{"compound": "an interstitial N2 molecule in amorphous In-Ga-Zn oxide (In:Ga:Zn = 2:1:3)", "method": "HISS", "remark": "a learned potential made the glass; not checked against measurements; a lower hop is often missed; one hop doesn't show how mobile it is", "σ(min. single-hop E_a) over void-adjacent sites (N2 migration, q = 0) [eV]": 0.59}
{"compound": "molecular N2 at an interstitial site in a-Ga-Zn-O (Ga:Zn atomic ratio 1:1)", "method": "DFT-HSE06", "remark": "a learned potential made the glass; not checked against measurements; a lower hop is often missed; one hop doesn't show how mobile it is", "σ(min. single-hop E_a) over void-adjacent sites (N2 migration, q = 0) [eV]": 0.40}